Computed values

When a V_Ti^{0} center (next to 3 N) in trigonal Ti3GaCN (space group P-3m1) (relative to the pure elements, supercell of 48 atoms) is calculated with SevenNet-0 (machine-learned potential), the E_f is 3.30 eV.
When a neutral La-on-Sn antisite in La5AgSn2 (space group I4/mmm) (32-atom cell, from the pure elements) is calculated with DFT (PBEsol), the E_f is 2.48 eV.
When a Pd_i^{0} center in tetragonal PdTl2F5 (space group P4/mmm) (relative to the pure elements, supercell of 32 atoms) is calculated with DFT (PBEsol), the E_f is 1.55 eV.
When a neutral H interstitial in La5CSe4 (space group I4) (40-atom cell, from the pure elements) is calculated with optPBE-vdW (remark: doubtful: it includes the strain energy of another functional's geometry), the E_f is -0.27 eV.
When a V_Hg^{0} center in triclinic AgHgF6 (space group P-1) (relative to the pure elements, supercell of 32 atoms) is calculated with r2SCAN meta-GGA, the E_f is 5.35 eV.
We ran r2SCAN meta-GGA on a V_Al^{0} center (site 2 of 2) in orthorhombic Ga3Al4As7 (space group Imm2) (relative to the pure elements, supercell of 28 atoms) and found that its E_f is 4.35 eV.
We ran DFT (PBEsol) on a V_Ca^{0} center in orthorhombic Ca2ScPt4Si3 (space group C222) (relative to the pure elements, supercell of 30 atoms) and found that its E_f is 3.31 eV.
We ran r2SCAN meta-GGA on a V_Ca^{0} center (14-fold site) in tetragonal Ca4Bi2O (space group I4/mmm) (relative to the pure elements, supercell of 35 atoms) and found that its E_f is 3.55 eV.
When a neutral C interstitial in Fe2Ge3 (space group P-4c2) (40-atom cell, Ge-rich) is calculated with r2SCAN+rVV10 (remark: doubtful: it includes the strain energy of another functional's geometry), the E_f is 2.65 eV.
We ran HSE06 hybrid DFT on a Ru_Bi^{0} center in hexagonal Sc6RuBi2 (space group P-62m) (relative to the pure elements, supercell of 27 atoms) (remark: doubtful: it includes the strain energy of another functional's geometry) and found that its E_f is 1.04 eV.
We ran DFT (PBEsol) on a V_Mg^{0} center in hexagonal MgFe2 (space group P63/mmc) (36-atom simulation cell, Mg-rich chemical potentials) and found that its E_f is 2.75 eV.
We ran HSE06 hybrid DFT on a V_Pd^{0} center (site 3 of 3) in orthorhombic Pd5Sn (space group Cmmm) (36-atom simulation cell, Pd-rich chemical potentials) (remark: doubtful: it includes the strain energy of another functional's geometry) and found that its E_f is 1.35 eV.
When a Nb_V^{0} center (site 1 of 4) in trigonal ZrNb3V8 (space group P3m1) (relative to the pure elements, supercell of 36 atoms) is calculated with DFT (PBEsol), the E_f is 0.37 eV.
When a neutral Pb-on-S antisite in Pb2STe (space group R-3m) (32-atom cell, from the pure elements) is calculated with DFT (PBEsol), the E_f is 2.80 eV.
We ran AM05 on a neutral Cl interstitial in Na3LuCl6 (space group R-3) (30-atom cell, from the pure elements) (remark: doubtful: it includes the strain energy of another functional's geometry) and found that its E_f is 0.93 eV.
When a V_Pd^{0} center (4-fold site) in tetragonal SrPd2GaSi (space group P4/nmm) (relative to the pure elements, supercell of 40 atoms) is calculated with DFT (PBEsol), the E_f is 2.12 eV.
We ran HSE06 hybrid DFT on a Ta_Nb^{0} center (site 4 of 5) in monoclinic TaNb5As2P4 (space group Cm) (relative to the pure elements, supercell of 36 atoms) (remark: doubtful: it includes the strain energy of another functional's geometry) and found that its E_f is 0.20 eV.
When a neutral Fr vacancy in FrKAu4P2 (space group I-4m2) (32-atom cell, from the pure elements) is calculated with r2SCAN meta-GGA, the E_f is 2.62 eV.
When a V_Co^{0} center (next to 8 Co, 2 Ta and 2 Ti) in tetragonal Ti2TaNbCo12 (space group P4/mmm) (relative to the pure elements, supercell of 32 atoms) is calculated with r2SCAN+rVV10 (remark: doubtful: the cells may be in different spin or electronic states, so their differences needn't come from the stated change), the E_f is 0.51 eV.
We ran HSE06 hybrid DFT on a Cu_Ge^{0} center (site 1 of 3) in tetragonal Ca2Cu3AlGe4 (space group P-4m2) (relative to the pure elements, supercell of 30 atoms) (remark: doubtful: it includes the strain energy of another functional's geometry) and found that its E_f is 0.27 eV.
When a Te_Cd^{0} center (site 2 of 3) in triclinic PbCdSeTe (space group P1) (relative to the pure elements, supercell of 36 atoms) is calculated with r2SCAN+rVV10 (remark: doubtful: it includes the strain energy of another functional's geometry), the E_f is 1.67 eV.
We ran DFT (PBEsol) on an Ag_i^{0} center in cubic MgY2Ag (space group Fm-3m) (relative to the pure elements, supercell of 32 atoms) and found that its E_f is 0.93 eV.
When a V_Sr^{0} center in hexagonal SrZnSi (space group P63/mmc) (relative to the pure elements, supercell of 24 atoms) is calculated with mBEEF (remark: doubtful: it includes the strain energy of another functional's geometry), the E_f is 3.45 eV.
We ran HSE06 hybrid DFT on a V_Se^{0} center (site 1 of 7) in monoclinic TaW3SSe7 (space group Pm) (relative to the pure elements, supercell of 24 atoms) (remark: doubtful: it includes the strain energy of another functional's geometry) and found that its E_f is 3.40 eV.
We ran DFT (PBEsol) on a neutral Y vacancy (site 1 of 3) in Y2Se3 (space group C2/m) (30-atom cell, Se-rich) and found that its E_f is 3.42 eV.
We ran rVV10 on a neutral Hf interstitial in Hf2Sn2S5Se3 (space group P3m1) (48-atom cell, from the pure elements) (remark: doubtful) and found that its E_f is -0.98 eV.
When a V_Ir^{0} center in tetragonal YTiIr2Al (space group I-4m2) (relative to the pure elements, supercell of 25 atoms) is calculated with r2SCAN meta-GGA, the E_f is 3.16 eV.
We ran rev-vdW-DF2 on a V_Se^{0} center in trigonal Hf2ZrS4Se2 (space group P-3m1) (relative to the pure elements, supercell of 36 atoms) (remark: doubtful) and found that its E_f is 3.17 eV.
We ran DFT-LDA on a N_As^{0} center (site 2 of 3) in rhombohedral Ga8NAs7 (space group R3) (relative to the pure elements, supercell of 32 atoms) (remark: doubtful: it includes the strain energy of another functional's geometry) and found that its E_f is 0.08 eV.
We ran MS1 on a V_Ni^{0} center in cubic MgScNi4 (space group F-43m) (relative to the pure elements, supercell of 24 atoms) (remark: doubtful: it includes the strain energy of another functional's geometry) and found that its E_f is 2.03 eV.
When a V_In^{0} center (site 4 of 5) in trigonal In5GaAs3Sb3 (space group P3m1) (relative to the pure elements, supercell of 36 atoms) is calculated with PBEsol+D3(BJ) (remark: doubtful: it includes the strain energy of another functional's geometry), the E_f is 3.49 eV.
We ran r2SCAN meta-GGA on a V_Ga^{0} center (5-fold site) in tetragonal SrRhGa3 (space group I4mm) (relative to the pure elements, supercell of 25 atoms) and found that its E_f is 1.59 eV.